DFT results

[r²SCAN+rVV10] clean Al(111) surface, surface Al atom (bonded to 9 Al, and to C of the adsorbate; 0.2 Å above the adsorbate-free surface's top heavy atom) beside intact adsorbed acetic acid, coverage 0.91 per nm²: minimum Al–Al bond length = 2.76 Å, largest bonded Al–Al distance = 3.01 Å, Al–C bond length to the adsorbate = 2.10 Å